Calculated properties

Fe₂O₂Cl in #12
functional: r2SCAN+U
formation energy per atom: -1.40 eV atom⁻¹

Mg₂RuCd in #225
functional: r2SCAN+rVV10
formation energy per atom: 0.03 eV atom⁻¹

LaCuS₂ in #14
functional: r²SCAN
formation energy per atom: -1.69 eV atom⁻¹

Cr₂TaWO₈ in #65
functional: r²SCAN
formation energy per atom: -2.55 eV atom⁻¹

CsNdTe₂ in #166
functional: PBE
formation energy per atom: -1.42 eV atom⁻¹

Tl3TaSe4 in I-43m
functional: HSE06
formation energy per atom: -0.68 eV atom⁻¹

ScNiSi in #189
functional: r²SCAN
formation energy per atom: -0.84 eV atom⁻¹

beta-SnSe in Cmcm
functional: r2SCAN+rVV10
formation energy per atom: -0.46 eV atom⁻¹
measured: formation enthalpy = -94.5 kJ/mol (β, 298 K)

Ca3La4Rh3 in I-43d
functional: r²SCAN
formation energy per atom: -0.49 eV atom⁻¹

ScMgTl in Cmmm
functional: r²SCAN
formation energy per atom: -0.24 eV atom⁻¹

La₃CuSiS₇ in #173
functional: r2SCANh
formation energy per atom: -1.96 eV atom⁻¹

Ca₃CdPb₂ in #129
functional: r²SCAN
formation energy per atom: -0.60 eV atom⁻¹

Cs₁₄Cu₁₁O₁₃ in #5
functional: r²SCAN
formation energy per atom: -1.07 eV atom⁻¹

Pd₂MnGa in #139
functional: r²SCAN
formation energy per atom: -0.59 eV atom⁻¹
measured: Pd2MnGa (L21, Fm-3m): formation enthalpy = -218 kJ/mol, or -0.565 eV/atom

RbAlH₂ in #62
functional: r²SCAN
formation energy per atom: -0.25 eV atom⁻¹

SrZn2F2 in P-3m1
functional: r²SCAN
formation energy per atom: -2.16 eV atom⁻¹

LuNiB₂ in #62
functional: PBE
formation energy per atom: -0.52 eV atom⁻¹

GdTa₂Ge in #63
functional: r²SCAN
formation energy per atom: -0.48 eV atom⁻¹

Lu₄In₂O₉ in #25
functional: HSE06
formation energy per atom: -2.81 eV atom⁻¹

VFe₂As in #139
functional: PBE
formation energy per atom: -0.11 eV atom⁻¹

CoF₄ in #148
functional: r2SCAN+U
formation energy per atom: -1.68 eV atom⁻¹

EuIr₂P₂ in #139
functional: r²SCAN
formation energy per atom: -0.96 eV atom⁻¹

CsLaCuTe₃ in #12
functional: r2SCAN+rVV10
formation energy per atom: -1.16 eV atom⁻¹

Ta3Nb2IrB2 in Amm2
functional: r²SCAN
formation energy per atom: -0.57 eV atom⁻¹

Na₂CdS₂ in #60
functional: r2SCAN+rVV10
formation energy per atom: -1.08 eV atom⁻¹

KLi₂GdN₂ in #164
functional: r²SCAN
formation energy per atom: -0.63 eV atom⁻¹

K₂FeGaO₄ in #1
functional: r2SCAN+rVV10
formation energy per atom: -1.95 eV atom⁻¹

Hf₄Os₇Sb₆ in #229
functional: PBE
formation energy per atom: -0.05 eV atom⁻¹

BeMoO₄ in #216
functional: r²SCAN
formation energy per atom: -2.36 eV atom⁻¹

spinel MgIn₂O₄ in #227
functional: PBE
formation energy per atom: -1.85 eV atom⁻¹

BeSiN₂ in #156
functional: PBE
formation energy per atom: -0.88 eV atom⁻¹

PaB₂ in #191, spin-paired calculation
functional: r²SCAN
formation energy per atom: -0.69 eV atom⁻¹